Computed values

Crystal & System & Functional & Remark & Result \\
\hline
W (110), bare & reaction [C4H10N]* + HfCp(NMe2)3 → NMe2* + [C4H10N]Hf(C5H5)(NMe2)2 (HfCp(NMe2)3 = (cyclopentadienyl)tris(dimethylamido)hafnium) at a full inhibitor layer of butylamine (bound by BuNH2 → C4H10N* + ½ H2; 6.1 per nm²), less one molecule per cell,, 1.48 nm² surface unit cell & rev-vdW-DF2//r²SCAN+rVV10 & not checked against measurements; from a constrained structure, not a true saddle & saddle-point energy relative to the isolated reactants 7.69 eV; ETS − EIS, with the adsorbed state as initial state (IS) 8.33 eV \\
methylated amorphous SiO2 (a model of SiOCH), with 2.8 Si-CH3 and 1.4 OH per nm² & reaction [C4H10O3Si]H* + RuO4 → [C4H10O3Si]RuO3(OH)* at a full inhibitor layer of butyltrihydroxysilane (bound by Si(nBu)(OH)3 → SiC4H11O3* + H*; 2.8 per nm²), less one molecule per cell,, 1.45 nm² cell & rev-vdW-DF2//r²SCAN+rVV10 & not checked against measurements; an unconfirmed saddle; one patch of a glass that a learned potential made; the slab may have a lower form & saddle-point energy relative to the isolated reactants 0.71 eV; ETS − EIS, with the adsorbed state as initial state (IS) 1.34 eV \\
amorphous HfO2 with 6.7 OH per nm² & reaction [C6H6N]* + HfCp(NMe2)3 → NMe2* + [C6H6N]Hf(C5H5)(NMe2)2 (HfCp(NMe2)3 = (cyclopentadienyl)tris(dimethylamido)hafnium) at a full inhibitor layer of aniline (bound by aniline + OH* → C6H6N* + H2O; 4.2 per nm²), 1.19 nm² cell & HSE06-D3(BJ)//r²SCAN+rVV10 & not checked against measurements; from a constrained structure, not a true saddle; one patch of a glass that a learned potential made & saddle-point energy relative to the isolated reactants 2.89 eV; ETS − EIS, with the adsorbed state as initial state (IS) 3.69 eV \\
amorphous Al2O3 with 7.2 OH/nm² & reaction O-H* + Hf(NMe2)4 → O-Hf(NMe2)3* + HNMe2 (Hf(NMe2)4 = tetrakis(dimethylamido)hafnium) at a full inhibitor layer of acetylacetone (enol) (bound by Hacac + OH* → C5H7O2* + H2O; 3.6 per nm²), less one molecule per cell,, 1.11 nm² surface unit cell & r²SCAN+rVV10 & not checked against measurements; an unconfirmed saddle; one patch of a glass that a learned potential made; the slab has a lower form & saddle-point energy relative to the isolated reactants 0.47 eV; ETS − EIS, with the adsorbed state as initial state (IS) 1.27 eV \\
amorphous Ga2O3 & reaction Ga-O + H2O → Ga-OH + H-O of one molecule with one Ga-O bond, at one 1.84 Å bond picked as typical, with the attacked Ga bonded to 4 O, and the leaving O to 3 Ga at angles of 114° and 114° to the bond & r²SCAN on r²SCAN+rVV10 geometries & barely checked against measurements; a learned potential made the glass; other bonds change too; probably about 0.2 eV too low, to judge by coupled cluster on molecules; the search is unsure in glasses with a metal; the attacked bond doesn't fully break & barrier height ΔE‡ relative to the infinitely separated molecule and glass 2.09 eV; reaction barrier measured from the molecule's most stable state beside the bond 1.45 eV \\
bare TiN(100) & reaction MoO2Br2 → MoO2Br* + Br* at a full inhibitor layer of butanethiol (bound by BuSH → C4H9S* + ½ H2; 5.6 per nm²), less one molecule per cell,, 1.78 nm² cell & r²SCAN+rVV10 & not checked against measurements; from a constrained structure, not a true saddle; the inhibitors move aside, over an unknown barrier; the reference layer relaxed to a lower form; the top may be a constrained point on the way into the layer & saddle-point energy relative to the isolated reactants 0.02 eV; ETS(inhibited) − ETS(uninhibited), each at its best site 4.22 eV \\
amorphous Si3N4 surface with 4.3 NH2 nm⁻² and 4.3 NH nm⁻² & reaction N-H* + HfCp(NMe2)3 → N-Hf(C5H5)(NMe2)2* + HNMe2 (HfCp(NMe2)3 = (cyclopentadienyl)tris(dimethylamido)hafnium) at a full inhibitor layer of pivalic acid (bound by tBuCOOH + NH2* → C5H9O2* + NH3; 3.4 per nm²), less one molecule per cell,, 1.16 nm² surface unit cell & optB88-vdW//r²SCAN+rVV10 & not checked against measurements; from a constrained structure, not a true saddle; its edge-sharing tetrahedra may be unusually reactive; one patch of a glass that a learned potential made; the slab has a lower form & saddle-point energy relative to the isolated reactants 2.84 eV; ETS − EIS, with the adsorbed state as initial state (IS) 3.99 eV; ETS(inhibited) − ETS(uninhibited), each at its best site 3.45 eV \\
hydrogenated a-SiCN containing 21 atom % H (Si46N32C26H28 supercell) & reaction Si-H + NH3 → Si-NH2 + H2 of one molecule with one Si-H bond, one typical bond, r(Si–H) = 1.49 Å, CN(attacked Si) = 1 H + 1 N + 2 C, CN(leaving H) = 1 Si & r²SCAN+rVV10 & barely checked against measurements; the glass is a bond-switching model; this glass's gap and easiest reactions may be those of defects; probably about 0.2 eV too low, to judge by coupled cluster on molecules; the highest of 2 saddles; a higher saddle may lie on the way & barrier height ΔE‡ relative to the infinitely separated molecule and glass 1.75 eV \\
Ru (0001), bare & reaction C2H3O2* + H2 → AcOH + H* at a full inhibitor layer of acetic acid (bound by AcOH → C2H3O2* + ½ H2; 7.6 per nm²), 1.57 nm² surface unit cell & r²SCAN+rVV10 & this method missed its lab check on layers' densities and losses & saddle-point energy relative to the isolated reactants 1.28 eV; reaction energy with the products still adsorbed, referenced to the separated reactants 0.68 eV; E(separated products) − E(separated reactants) 1.78 eV; annealed-surface reaction energy, separated reactants to separated products 1.29 eV; gaseous product desorption energy 1.10 eV \\
bare TiSi2(001) in the C54 phase & reaction MoO2Cl2 → MoOCl2* + O* at a full inhibitor layer of pyridine (bound by pyridine → C5H4N* + H*; 3.8 per nm²), 1.57 nm² surface unit cell & rev-vdW-DF2//r²SCAN+rVV10 & not checked against measurements; a lower path may exist; the slab has a lower form; the top may be a constrained point on the way into the layer & saddle-point energy relative to the isolated reactants -0.84 eV; ETS(inhibited) − ETS(uninhibited), each at its best site 4.05 eV \\
hydroxylated m-ZrO2(-111) surface (4.5 bridging OH/nm²) & reaction [C5H13O2Si]* + HfCl4 → Cl* + [C5H13O2Si]HfCl3* at a full inhibitor layer of trimethoxy(propyl)silane (bound by Si(nPr)(OMe)3 + H* → SiC5H13O2* + CH4O; 2.3 per nm²), less one molecule per cell,, 1.33 nm² surface unit cell & rev-vdW-DF2//r²SCAN+rVV10 & not checked against measurements & saddle-point energy relative to the isolated reactants 0.38 eV; ETS − EIS, with the adsorbed state as initial state (IS) 3.10 eV \\
PSG with a 1:8 P:Si atomic ratio (modeled as Si32P4O74) & reaction Si-O + H2O → Si-OH + H-O of one molecule with one Si-O bond, min. found across such bonds & r²SCAN on r²SCAN+rVV10 geometries & barely checked against measurements; the glass is a bond-switching model; probably about 0.2 eV too low, to judge by coupled cluster on molecules & barrier height ΔE‡ relative to the infinitely separated molecule and glass 0.41 eV \\
BPSG (Si28B6P4O75 model, Si:B:P = 14:3:2) & reaction B-O + H2O → B-OH + H-O of one molecule with one B-O bond, local environment of one typical 1.38 Å bond: 3 O around the attacked B, 1 B and 1 P around the departing O, with a 142° bond angle at the latter & r²SCAN on r²SCAN+rVV10 geometries & barely checked against measurements; the glass is a bond-switching model; probably about 0.2 eV too low, to judge by coupled cluster on molecules & barrier height ΔE‡ relative to the infinitely separated molecule and glass 1.03 eV; reaction barrier measured from the molecule's most stable state beside the bond 1.37 eV \\
Cu2O(100) with a bridging OH density of 5.6 nm⁻², as a model of the native oxide on Cu & reaction [C4H9S]* + Ru(EtCp)2 → EtCp* + [C4H9S]Ru(EtCp) (Ru(EtCp)2 = bis(ethylcyclopentadienyl)ruthenium) at a full inhibitor layer of butanethiol (bound by BuSH + OH* → C4H9S* + H2O; 5.6 per nm²), 1.43 nm² surface unit cell & optB88-vdW//r²SCAN+rVV10 & not checked against measurements; a surface atom is drawn up, over an unknown barrier; an inhibitor lifts off the surface, over an unknown barrier; from a constrained structure, not a true saddle & saddle-point energy relative to the isolated reactants 5.46 eV \\
Mo (110), bare & reaction C2H5O* + H2O → EtOH + OH* at a full inhibitor layer of ethanol (bound by EtOH → C2H5O* + ½ H2; 5.9 per nm²), 1.54 nm² surface unit cell & rev-vdW-DF2//r²SCAN+rVV10 & r2SCAN+rVV10 missed its lab check on layers' densities and losses; a barrierless path may exist; the reference surface relaxed to a lower form & saddle-point energy relative to the isolated reactants -0.46 eV \\
carbon-doped oxide (SiCOH) with two CH3 for every three Si (amorphous Si27C18O45H54 model) & reaction Si-O + CH3OH → Si-OCH3 + H-O of one molecule with one Si-O bond, attack at the Si of one SiO4 unit, 1.62 Å bond taken as typical, leaving O shared by 2 Si with a bridging angle of 139° & r²SCAN+rVV10 & barely checked against measurements; the glass is a bond-switching model; probably about 0.2 eV too low, to judge by coupled cluster on molecules & barrier height ΔE‡ relative to the infinitely separated molecule and glass 1.30 eV; reaction barrier measured from the molecule's most stable state beside the bond 1.83 eV \\
Cu (111), bare & reaction [C8H20NSi]* + HfCl4 → Cl* + [C8H20NSi]HfCl3* at a full inhibitor layer of butyl(dimethylamino)dimethylsilane (bound by SiMe2(nBu)(NMe2) → SiC8H20N* + ½ H2; 1.3 per nm²), 1.48 nm² surface unit cell & optB88-vdW//r²SCAN+rVV10 & not checked against measurements & saddle-point energy relative to the isolated reactants 0.45 eV; ETS − EIS, with the adsorbed state as initial state (IS) 1.16 eV; reaction energy with the products still adsorbed, referenced to the separated reactants 0.23 eV \\
Co (0001), bare & reaction Ru(EtCp)2 → Ru(EtCp)* + EtCp* (Ru(EtCp)2 = bis(ethylcyclopentadienyl)ruthenium) at a full inhibitor layer of butanethiol (bound by BuSH → C4H9S* + ½ H2; 6.1 per nm²), 1.47 nm² surface unit cell & rev-vdW-DF2//r²SCAN+rVV10 & not checked against measurements; a surface atom is drawn up, over an unknown barrier; the top may be a constrained point on the way into the layer & saddle-point energy relative to the isolated reactants 4.55 eV; ETS(inhibited) − ETS(uninhibited), each at its best site 4.93 eV \\
amorphous SiN:H containing 20 at.% hydrogen (modeled as Si44N62H26) & reaction Si-H + CH3OH → Si-OCH3 + H2 of one molecule with one Si-H bond, one 1.47 Å bond sampled as typical, leaving H initially bonded to 1 Si, attacked Si lying 1.47 Å from its H neighbour and 1.69, 1.70 and 1.71 Å from its three N neighbours & rev-vdW-DF2 on r²SCAN+rVV10 geometries & barely checked against measurements; the glass is a bond-switching model; probably about 0.2 eV too low, to judge by coupled cluster on molecules & barrier height ΔE‡ relative to the infinitely separated molecule and glass 1.74 eV; reaction barrier measured from the molecule's most stable state beside the bond 2.64 eV \\
Si(111) whose top-layer Si atoms each carry one H & etch step Cl(g) → Cl (on the site's own Si), with the surface's Si-Si (the named bond) parted (the first reaction of Cl• near the Si-Si back bond of (*Si)2SiCl2; once the site has reacted with 1 HCl), surface unit cell of 1.15 nm² & HSE06-D3(BJ)//r²SCAN+rVV10 & this method missed its lab check on barriers; a barrierless path may exist; another bond may react more easily; its electronic state is in doubt; semilocal DFT tends to lower or remove radicals' barriers; the etchant has already bound at the start; the path was followed in a higher electronic state; the saddle may be that of another motion; without the halogen atom's spin-orbit coupling & ΔETS (relative to the separated reactants) -0.83 eV \\
Si40O40N18C10H14 model of amorphous SiOCN with 11 at.% hydrogen & reaction Si-O + NH3 → Si-NH2 + H-O of one molecule with one Si-O bond, at one 1.68 Å bond picked for a low transition state, with the attacked Si bonded to 2 O, 1 N and 1 C, and the leaving O to 2 Si at an angle of 153° to the bond & PBE0-D3(BJ) on r²SCAN+rVV10 geometries & barely checked against measurements; the glass is a bond-switching model; probably about 0.2 eV too low, to judge by coupled cluster on molecules; the highest of 2 saddles & barrier height ΔE‡ relative to the infinitely separated molecule and glass 0.45 eV \\
amorphous TiO2 with 4.1 OH/nm² & reaction O-H* + MoO2Cl2 → O-MoO2Cl* + HCl at a full inhibitor layer of butylphosphonic acid (bound by BuPO3H2 + OH* → PC4H10O3* + H2O; 3.4 per nm²), 1.46 nm² surface unit cell & r²SCAN+rVV10 & not checked against measurements; a higher saddle may lie on the way; an unconfirmed saddle; one patch of a glass that a learned potential made & saddle-point energy relative to the isolated reactants 2.23 eV; ETS − EIS, with the adsorbed state as initial state (IS) 2.94 eV; ETS(inhibited) − ETS(uninhibited), each at its best site 3.10 eV \\
Si4O5N2 in the amorphous state & reaction Si-O + H2O → Si-OH + H-O of one molecule with one Si-O bond, scission of a representative 1.62 Å bond, with 3 O and 1 N around the attacked silicon and 2 Si subtending 124° at the leaving oxygen & PBE0-D3(BJ) on r²SCAN+rVV10 geometries & barely checked against measurements; a learned potential made the glass; probably about 0.2 eV too low, to judge by coupled cluster on molecules; the attacked bond doesn't fully break; a higher saddle may lie on the way & barrier height ΔE‡ relative to the infinitely separated molecule and glass 1.40 eV; reaction barrier measured from the molecule's most stable state beside the bond 1.88 eV \\
As2Se3 in the amorphous state & reaction As-As + H2O → As-OH + H-As of one molecule with one As-As bond, at one 2.52 Å bond picked for a low transition state, with the attacked As bonded to 2 Se and 1 As, and the leaving As to 2 Se and 1 As at angles of 86° and 96° to the bond & r²SCAN on r²SCAN+rVV10 geometries & barely checked against measurements; a learned potential made the glass; other bonds change too; probably about 0.2 eV too low, to judge by coupled cluster on molecules; the highest of 2 saddles; includes a lasting rearrangement of the glass & barrier height ΔE‡ relative to the infinitely separated molecule and glass 1.41 eV \\
hydrogenated amorphous silicon-carbon alloy (a-SiC:H) with 42 at.% H (model composition Si40C44H60) & reaction Si-C + NH3 → Si-NH2 + H-C of one molecule with one Si-C bond, at one 1.91 Å bond picked for a low transition state and for a low product, with the attacked Si bonded to 1 H and 3 C, and the leaving C to 1 H and 3 Si at angles of 101°, 103° and 131° to the bond & rev-vdW-DF2 on r²SCAN+rVV10 geometries & barely checked against measurements; the glass is a bond-switching model; probably about 0.2 eV too low, to judge by coupled cluster on molecules & barrier height ΔE‡ relative to the infinitely separated molecule and glass 1.05 eV; reaction barrier measured from the molecule's most stable state beside the bond 0.90 eV \\
BSG (Si30B8O72, B:Si = 4:15) & reaction Si-O + HF → Si-F + H-O of one molecule with one Si-O bond, attack at the Si of one SiO4 unit, 1.61 Å bond taken as typical, leaving O shared by 2 Si with a bridging angle of 148° & PBE0-D3(BJ) on r²SCAN+rVV10 geometries & barely checked against measurements; the glass is a bond-switching model; probably about 0.2 eV too low, to judge by coupled cluster on molecules & barrier height ΔE‡ relative to the infinitely separated molecule and glass 1.12 eV; reaction barrier measured from the molecule's most stable state beside the bond 1.50 eV \\
amorphous WO3 with 4.1 OH per nm² (a model of tungsten's native oxide) & reaction O-[C3H9Si]* + Hf(NMe2)4 → O-Hf(NMe2)3* + [C3H9Si]NMe2 (Hf(NMe2)4 = tetrakis(dimethylamido)hafnium) at a full inhibitor layer of (dimethylamino)trimethylsilane (bound by SiMe3(NMe2) + H* → SiC3H9* + C2H7N; 2.7 per nm²), 1.46 nm² cell & rev-vdW-DF2//r²SCAN+rVV10 & not checked against measurements; a lower path may exist; a surface atom is drawn up, over an unknown barrier; an unconfirmed saddle; one patch of a glass that a learned potential made & saddle-point energy relative to the isolated reactants 1.64 eV; ETS − EIS, with the adsorbed state as initial state (IS) 2.21 eV \\